defect chalcopyrite Al2CdS4, +2.4% equibiaxial strain in (110), other strain components zero by DFT (PBEsol) (remark: doubtful) -> hole conductivity effective mass (directional harmonic mean) 1.466 m_0